First-principles data

Task: estimate the PET-OMat-S (machine-learned potential) result for TiPd3Zn2 (P4/mmm).
Answer: shear modulus (Hill average) 47.13 GPa, Young's modulus (Hill average) 127.2 GPa, elastic constant C11 182.8 GPa, elastic constant C12 109.6 GPa, elastic constant C13 126.4 GPa and elastic constant C33 176.6 GPa

Task: estimate the LDA result for Pd substituting for Ag in W4Ag (I4/m) (1 in 5).
Answer: density of states within about 0.4 eV of the Fermi level 0.823 states/eV per atom

Task: estimate the GGA-PBEsol result for the (100) ordered Mg0.5Zn0.5O surface (Pna2_1) (film thickness 5.7 Å).
Answer: surface energy 1.14 J/m²

Task: estimate the r²SCAN result for a neutral niobium vacancy (V_Nb) in TiHf2NbC4 (P2/m) (relative to the pure elements, supercell of 32 atoms).
Answer: defect formation energy 8.07 eV

Q: What does GGA-PBEsol give for a neutral Ga vacancy (site 2 of 8) in Ga8N3P3Sb2 (Pm) (32-atom cell)?
A: The density of states within about 0.4 eV of the Fermi level is 0.139 states/eV per atom.

Task: estimate the HISS+SOC result for the (100) Sc2In3GaN6 surface (C2/m) (film thickness 14.4 Å).
Answer: ionization potential 4.34 eV

Q: What does HISS give for Ti4NbGe3 (I4/mcm)?
A: The density of states within about 0.4 eV of the Fermi level is 0.489 states/eV per atom.

Task: estimate the r²SCAN result for V substituting for Ti (site 2 of 2) in Ti2Ir3Rh3 (P-6m2) (1 in 6).
Answer: lattice constant a 5.455 Å, lattice constant c 4.366 Å, mean distance from the doped site to its 12 nearest neighbours 2.695 Å and change in volume per atom -0.680 %

Q: What does r²SCAN+D4 give for a nitrogen dopant on an oxygen site (N_O) (5-fold site) in Na2BaMgP2O8 (P-3) (substitution level 1/24)?
A: The calculated widest gap near the Fermi level is 4.556 eV and the calculated gap between filled and empty levels is 0.000 eV.

Task: estimate the GGA-PBEsol result for the (100) Ag2CuSnTe4 surface (I-42m) (film thickness 6.1 Å).
Answer: surface energy 0.48 J/m²

Task: estimate the GGA-PBEsol result for Pt4In7Fe (Immm) (close pair).
Answer: density of states within about 0.4 eV of the Fermi level 0.527 states/eV per atom, spin polarisation near the Fermi level -33.88 %, net spin moment of the cell 6.016 μB and largest spin moment on one atom 3.110 μB

Task: estimate the r²SCAN+rVV10 result for ordered Cd0.4Hg0.4Zn0.2Se (I-4m2).
Answer: calculated smallest direct gap 0.253 eV